Calculated properties

Compound; Theory; Remark; Substitutional zinc energy relative to the most stable zinc state there [eV]; Energy of the Zn_Mo–v_Mo pair above the most favourable Zn configuration there [eV]; Energy of the Zn interstitial/interstitialcy relative to the lowest-energy Zn configuration there [eV]
diffusive transport of zinc along the Σ3[1-10](111) symmetric tilt GB in molybdenum (bcc); r2SCAN; this method missed its lab check; 0.00; 0.65; 0.27